DFT results

tetragonal Al<sub>5</sub>LaNi [P4/mmm, #123] by r2SCAN → formation enthalpy -0.38 eV per atom